Within PBEsol, TiTaAl4 (Imma) (+3% uniaxial strain along [010]) is found to have a distance from Al to its farthest first-shell neighbor of 2.938 angstrom and a mean ε_trans of -0.817 %.

Within PBE, YScAl2N4 (Cmmm) (at 12 GPa) is found to have a distance from Al to its farthest first-shell neighbor of 2.196 angstrom and a volumetric strain of -5.411 %.

Ga3AlAs4 (Amm2) (at 2 GPa) was studied in PBE, where its distance from Al to its farthest first-shell neighbor equals 2.460 angstrom and its volumetric strain equals -2.876 %.

Within PBE, Ce2Al2GeSi (Imm2) (-2% uniaxial strain along [001]) is found to have a distance from Al to its farthest first-shell neighbor of 2.458 angstrom and a mean ε_trans of 0.669 %.